Q: What does DFT-PBEsol give for the band of the bend of GeH bonded to three Ge (2 modes per cell) at the reacting site before the step SiH2Cl2(g) → SiHCl2* + H* (at two bonded surface atoms (bare Ge and bare Ge)) on otherwise H-covered Ge(110) (1.4 nm² cell)?
A: The intensity-weighted mean harmonic frequency is 545 cm⁻¹.

Q: What does PBEsol at r2SCAN's lattice give for C_O-S_O in monoclinic HfO2 (charge +4, at a 3-fold site of O, C1 symmetry, local vibrational mode: the highest of 3, mainly a stretch of O-C) (remark: its lab check passed, but had no case like this)?
A: The ω_harm is 1302 cm⁻¹.

Q: What does DFT-r2SCAN give for B on Si's site next to F on O's site in alpha-quartz SiO2 (space group P3221) (charge 0, C1 symmetry, local vibrational mode: the 3rd highest of 5, in a phonon gap) (remark: its lab check passed, but had no case like this)?
A: The ω_harm is 936 cm⁻¹ and the harmonic vibrational frequency with the defect's ¹¹B replaced by ¹⁰B is 943 cm⁻¹.

Q: What does DFT-PBEsol give for the band of the symmetric N-H stretch of weakly hydrogen-bonded NH2 bonded to Si (4 modes per cell) at the reacting site before the step N-MoF5* + N2H4 → N-MoF4(NHNH2)* + HF (earlier: MoF6 binds at N-H and loses F as HF; one surface proton had also moved) on (0001) surface of β-Si3N4 bearing 6.0 NH2 and 6.0 NH per square nanometer (simulation cell of 1.5 nm²) (remark: such values missed their lab check in r2SCAN+rVV10)?
A: The intensity-weighted mean harmonic frequency is 3408 cm⁻¹.

Task: estimate the DFT-PBEsol result for the band of the scissor of SiH2 bonded to Ge and Si (one mode per cell) at the reacting site after the step Si2H6(g) → Si2H5* + H* (at two bonded surface atoms (bare Ge and bare Ge)) on H/Si(110) (H-capped everywhere but the reacting site) (simulation cell of 1.3 nm²) (remark: the product may have lower forms).
Answer: harmonic vibrational wavenumber ν̃ 858 cm⁻¹

Q: What does HSE06 at r2SCAN's lattice give for N_O-H_i in MgO (charge 0, C3v symmetry, local vibrational mode: the 2nd highest of 2, a bend or wag of H across its bond to N, 2-fold degenerate)?
A: The ω_harm is 1208 cm⁻¹.

Q: What does DFT-r2SCAN give for N_O-V_O in InGaZnO4 (space group P2/m, monoclinic) (Ga and Zn ordered in rows, charge -1, C1 symmetry, local vibrational mode: the only one, mainly a stretch of Ga-N) (remark: its lab check passed, but had no case like this)?
A: The ω_harm is 759 cm⁻¹ and the harmonic LVM frequency (defect nitrogen as ¹⁵N instead of ¹⁴N) is 738 cm⁻¹.

Q: What does DFT-r2SCAN give for H_i-N_i in 4H-SiC (space group P6_3mc, hexagonal) (4H polytype, charge 0, Cs symmetry, local vibrational mode: the highest of 8, mainly a stretch of C-H)?
A: The ω_harm is 2965 cm⁻¹, the harmonic wavenumber with deuterium substituted for the hydrogen atom of the defect is 2169 cm⁻¹ and the harmonic frequency with ¹³C replacing one ¹²C atom 1.09 Å from the defect's H is 2957 cm⁻¹.

Q: What does HSE06 at r2SCAN's lattice give for N on O's site next to a vacancy of O in α-Al2O3 (space group R-3c) (charge -1, C1 symmetry, local vibrational mode: the only one) (remark: its lab check passed, but had no case like this)?
A: The ω_harm is 929 cm⁻¹.

Q: What does PBEsol at r2SCAN's lattice give for the N_i defect in HfZrO4 (space group Pc, monoclinic) (polar orthorhombic phase, Hf and Zr in alternate (001) planes, charge +3, C1 symmetry, local vibrational mode: the 2nd highest of 2) (remark: its lab check passed, but had no case like this; may lie within the host's longitudinal optical band)?
A: The ω_harm is 786 cm⁻¹.

Task: estimate the HSE06 at r2SCAN's lattice result for the P_In defect in bixbyite In2O3 (charge +2, C2 symmetry, local vibrational mode: the 2nd highest of 4) (remark: its lab check passed, but had no case like this).
Answer: ω_harm 916 cm⁻¹

Q: What does DFT-r2SCAN give for the H_i defect in HfSiO4 (space group I4_1/amd, tetragonal) (charge -1, C2h symmetry, local vibrational mode: the 2nd highest of 2, a bend or wag of H across its bonds to Si and Si)?
A: The ω_harm is 1458 cm⁻¹.

Q: What does RPBE at r2SCAN's lattice give for P on N's site next to interstitial H in wurtzite GaN (space group P63mc) (charge +1, Cs symmetry, local vibrational mode: the 3rd highest of 6 found about its light atoms) (remark: the structure may be metastable in r2SCAN; may lie within the host's longitudinal optical band)?
A: The ω_harm is 738 cm⁻¹.

Q: What does ωB97X-D3(BJ) give for gaseous SrH2⁻ (doublet, anion of: strontium dihydride)?
A: The harmonic normal-mode frequency no. 1 of 3 counted from the lowest is 396 cm⁻¹, the harmonic normal-mode frequency no. 2 of 3 counted from the lowest is 990 cm⁻¹ and the harmonic normal-mode frequency no. 3 of 3 counted from the lowest is 1031 cm⁻¹.

Q: What does ωB97X-D3(BJ) give for gaseous AuF2⁺ (triplet, cation of: gold difluoride)?
A: The harmonic normal-mode frequency no. 1 of 4 counted from the lowest is 100 cm⁻¹, the harmonic normal-mode frequency no. 2 of 4 counted from the lowest is 132 cm⁻¹, the harmonic normal-mode frequency no. 3 of 4 counted from the lowest is 671 cm⁻¹ and the harmonic normal-mode frequency no. 4 of 4 counted from the lowest is 683 cm⁻¹.

Q: What does DFT-r2SCAN give for Be_Ga-H_i in monoclinic Ga2O3 (charge 0, at a 4-fold site of Ga, Cs symmetry, local vibrational mode: the highest of 3, mainly a stretch of O-H)?
A: The ω_harm is 3670 cm⁻¹, the harmonic wavenumber with deuterium substituted for the hydrogen atom of the defect is 2669 cm⁻¹ and the harmonic LVM frequency with one ¹⁶O located 0.97 Å from the defect H replaced by ¹⁸O is 3659 cm⁻¹.

Q: What does rev-vdW-DF2 give for the band of the Si-H stretch of SiH bonded to two Cl and Si (one mode per cell) at the reacting site after the step SiH2Cl2(g) → SiHCl2* + H* (at the two atoms of one dimer (bare Si and bare Si)) on clean Si0.75Ge0.25(001)-2×1 (simulation cell of 2.4 nm²) (remark: the product may have lower forms)?
A: The harmonic vibrational wavenumber ν̃ is 2130 cm⁻¹.